## interfacial O at coincident Ru(0001)/TiN(001), one solute atom per 1.01 nm², matched at 16:11 surface cells, rotated by 4.3°, TiN strained by 3.1% and -0.2%
RPBE results
remark: the same calculation in r2SCAN missed its lab check; an idealized interface, with no sites tried inside the TiN
Rice-Wang change in work of separation per solute atom, solute on the TiN fracture surface (negative if embrittling): -2.18 eV

## interfacial C at coincident Mo(001)/TiN(001), one solute atom per 0.79 nm², matched at 8:9 surface cells, rotated by 45°, TiN strained by -0.7% and -0.7%
RPBE results
remark: the same calculation in r2SCAN missed its lab check; an idealized interface, with no sites tried inside the TiN
Rice-Wang change in work of separation per solute atom, solute on the TiN fracture surface (negative if embrittling): 2.90 eV

## Cl occupying Al sites at the coincidence-lattice interface of RuAl(110) against Si-terminated SiC(111) of the 3C polytype, one solute atom per 1.64 nm², matched at 13:20 surface cells, rotated by 16.1°, SiC strained by 0.8% and -1.3%
RPBE results
remark: the same calculation in r2SCAN missed its lab check; an idealized interface, with no sites tried inside the SiC
Rice-Wang change in work of separation per solute atom, solute on the RuAl fracture surface (negative if embrittling): -1.31 eV

## H at the Σ3 (112)[1-10] symmetric tilt grain boundary in fcc Al, one solute atom per 0.78 nm²
GGA-PBEsol results
remark: only its sign in r2SCAN was checked against measurements
ΔW_sep per solute atom (Rice-Wang), as-cleaved solute site, negative for embrittlement: -0.26 eV

## Ni segregant at the Ti-terminated Ir(111)/TiN(111) coincidence interface, one solute atom per 1.02 nm², matched at 16:13 surface cells, rotated by 13.9°, TiN strained by 0.8% and 0.8%
r²SCAN results
remark: this method missed its lab check; an idealized interface, with no sites tried inside the TiN; the conductor would break within itself first
Rice-Wang strengthening energy per solute atom (positive = strengthening, negative = embrittling), solute remaining on the Ir surface: -0.03 eV
W_sep(segregated) − W_sep(clean), solute on the Ir free surface: 0.00 J m-2

## P at the coincidence interface of Ru(0001) with Si-terminated 3C-SiC(111), one solute atom per 0.76 nm², matched at 4:3 surface cells, rotated by 30°, SiC strained by 1.4% and 1.4%
GGA-PBEsol results
remark: the same calculation in r2SCAN missed its lab check; an idealized interface, with no sites tried inside the SiC; includes a transfer of charge that parted faces wouldn't have
Rice-Wang change in work of separation per solute atom, solute on the SiC fracture surface (negative if embrittling): -1.73 eV

## O solute at the (20-21)[1-210] symmetrical tilt grain boundary in hcp Ru, one solute atom per 0.72 nm²
r²SCAN results
remark: only its sign was checked against measurements; the host has moments that may be an artifact
ΔW_sep per solute atom (Rice-Wang), as-cleaved solute site, negative for embrittlement: -2.92 eV
change in the Griffith work of interfacial separation due to the solute (solute left at the site where cleavage finds it): -0.65 J m-2

## B substituting for Si at the coincidence interface of tetragonal WSi2(110) with Si-terminated 3C-SiC(111), one solute atom per 0.71 nm², matched at 4:9 surface cells, rotated by 0.2°, SiC strained by -1.7% and -2.5%
RPBE results
remark: the same calculation in r2SCAN missed its lab check; an idealized interface, with no sites tried inside the SiC; includes a transfer of charge that parted faces wouldn't have
Rice-Wang change in work of separation per solute atom, solute on the SiC fracture surface (negative if embrittling): 0.13 eV

## Th segregated at the Σ3 (111)[1-10] symmetric tilt grain boundary in fcc Ir, one solute atom per 0.77 nm²
RPBE results
remark: only its sign in r2SCAN was checked against measurements
Rice-Wang embrittlement energy per solute atom, signed negative for embrittlers and positive for cohesion enhancers, solute at its lowest-energy site on either fracture surface: -3.60 eV

## S segregated at the Σ9 (221)[1-10] symmetric tilt grain boundary in bcc Mo, one solute atom per 0.89 nm²
RPBE results
remark: only its sign in r2SCAN was checked against measurements
ΔW_sep per solute atom (Rice-Wang), as-cleaved solute site, negative for embrittlement: -1.85 eV

## Si segregated at the Σ9 (114)[1-10] symmetric tilt grain boundary in fcc Rh, one solute atom per 1.23 nm²
r²SCAN results
remark: only its sign was checked against measurements; the host has moments that may be an artifact; the fracture surfaces are metastable
Rice-Wang embrittlement energy per solute atom, signed negative for embrittlers and positive for cohesion enhancers, solute at its lowest-energy site on either fracture surface: -0.54 eV
W_sep(segregated) − W_sep(clean), solute at the lowest-energy site on either fracture surface: -0.07 J m-2

## Al at the Cu(111)‖3C-SiC(111) coincidence interface, SiC being Si-terminated, one solute atom per 0.72 nm², matched at 13:9 surface cells, rotated by 13.9°, SiC strained by -1.4% and -1.4%
GGA-PBEsol results
remark: the same calculation in r2SCAN missed its lab check; an idealized interface, with no sites tried inside the SiC; the conductor would break within itself first; includes a transfer of charge that parted faces wouldn't have
Rice-Wang change in work of separation per solute atom, solute on the SiC fracture surface (negative if embrittling): -0.76 eV

## O at the Cu(111)/β-Si3N4(0001) coincidence interface, one solute atom per 0.50 nm², matched at 9:1 surface cells, rotated by 0°, Si3N4 strained by -0.3% and -0.3%
GGA-PBEsol results
remark: the same calculation in r2SCAN missed its lab check; an idealized interface, with no sites tried inside the Si3N4; the conductor would break within itself first; the fracture surfaces are metastable; includes a transfer of charge that parted faces wouldn't have
Rice-Wang change in work of separation per solute atom, solute on the Si3N4 fracture surface (negative if embrittling): 1.85 eV

## C at the Cu(111)/Ti(0001) coincidence interface, one solute atom per 0.66 nm², matched at 4:3 surface cells, rotated by 30°, Ti strained by -0.6% and -0.6%
r²SCAN results
remark: this method missed its lab check; an idealized interface, with no sites tried inside the Ti; a lower, rearranged form isn't counted; the conductor would break within itself first
Rice-Wang strengthening energy per solute atom (positive = strengthening, negative = embrittling), solute remaining on the Ti surface: -0.76 eV
W_sep(segregated) − W_sep(clean), solute on the Ti free surface: -0.18 J m-2

## Sn at the coincidence interface of Cu(111) with two sheets of graphene, one solute atom per 0.66 nm², matched at 12:13 surface cells, rotated by 16.1°, graphene strained by -1.5% and -1.5%
rev-vdW-DF2 results
remark: the same calculation in r2SCAN missed its lab check; an idealized interface, with no sites tried inside the graphene
W_sep(with solute) − W_sep(clean) per solute atom (Rice-Wang, solute on the graphene fracture surface): 3.47 eV

## Cu segregant at the N-terminated Rh(111)/TiN(111) coincidence interface, one solute atom per 1.00 nm², matched at 16:13 surface cells, rotated by 13.9°, TiN strained by -0.4% and -0.4%
r²SCAN results
remark: this method missed its lab check; an idealized interface, with no sites tried inside the TiN; the host has moments that may be an artifact
Rice-Wang strengthening energy per solute atom (positive = strengthening, negative = embrittling), solute remaining on the Rh surface: 0.11 eV
W_sep(segregated) − W_sep(clean), solute on the Rh free surface: 0.02 J m-2

## Sb replacing Si at the (131) twin boundary in C54-phase TiSi2, one solute atom per 0.73 nm², with a the shortest axis and c the longest
GGA-PBEsol results
remark: not checked against measurements
Rice-Wang embrittlement energy per solute atom, signed negative for embrittlers and positive for cohesion enhancers, solute at its lowest-energy site on either fracture surface: -1.55 eV

## bcc W Σ5 (310)[001] symmetrical tilt grain boundary with Si impurity, one solute atom per 0.79 nm²
GGA-PBEsol results
remark: only its sign in r2SCAN was checked against measurements
Rice-Wang embrittlement energy per solute atom, signed negative for embrittlers and positive for cohesion enhancers, solute at its lowest-energy site on either fracture surface: -1.55 eV

## fcc Cu Σ13 (510)[001] symmetric tilt grain boundary containing S, one solute atom per 0.98 nm²
GGA-PBEsol results
remark: only its sign in r2SCAN was checked against measurements
ΔW_sep per solute atom (Rice-Wang), as-cleaved solute site, negative for embrittlement: -1.48 eV

## interstitial N at the metastable form of the coincidence interface of Al3Sc(111) with N-terminated wurtzite AlN(000-1), one solute atom per 1.16 nm², matched at 4:13 surface cells, rotated by 13.9°, AlN strained by 3.2% and 3.2%
RPBE results
remark: the same calculation in r2SCAN missed its lab check; an idealized interface, with no sites tried inside the AlN; the clean interface may be only metastable; the fracture surfaces are metastable; the conductor would break within itself first
Rice-Wang change in work of separation per solute atom, solute on the Al3Sc fracture surface (negative if embrittling): 0.20 eV

## S substituting for Ti at the coincidence interface of C54 TiSi2(001) with bcc Ta(110), one solute atom per 1.18 nm², matched at 6:15 surface cells, rotated by 10.7°, Ta strained by 1.6% and 0.2%, with a the shortest axis and c the longest
r²SCAN results
remark: this method missed its lab check; an idealized interface, with no sites tried inside the Ta; the conductor would break within itself first
Rice-Wang strengthening energy per solute atom (positive = strengthening, negative = embrittling), solute remaining on the Ta surface: -3.52 eV
W_sep(segregated) − W_sep(clean), solute on the Ta free surface: -0.48 J m-2

## As substituting for Si at the coincidence interface of Si-terminated CoSi2(111) with two sheets of graphene, one solute atom per 1.10 nm², matched at 3:7 surface cells, rotated by 10.9°, graphene strained by 0.1% and 0.1%
rev-vdW-DF2 results
remark: the same calculation in r2SCAN missed its lab check; an idealized interface, with no sites tried inside the graphene
Rice-Wang change in work of separation per solute atom, solute on the CoSi2 fracture surface (negative if embrittling): -0.03 eV

## Sb substituting for Si at the Σ9 (221)[1-10] symmetric tilt grain boundary in fluorite CoSi2, one solute atom per 1.27 nm²
RPBE results
remark: not checked against measurements
ΔW_sep per solute atom (Rice-Wang), as-cleaved solute site, negative for embrittlement: -1.38 eV

## interfacial S at coincident Cu(001)/TiN(001), one solute atom per 0.83 nm², matched at 13:9 surface cells, rotated by 33.7°, TiN strained by 1.5% and 1.5%
r²SCAN results
remark: this method missed its lab check; an idealized interface, with no sites tried inside the TiN
Rice-Wang strengthening energy per solute atom (positive = strengthening, negative = embrittling), solute remaining on the Cu surface: -2.03 eV
W_sep(segregated) − W_sep(clean), solute on the Cu free surface: -0.39 J m-2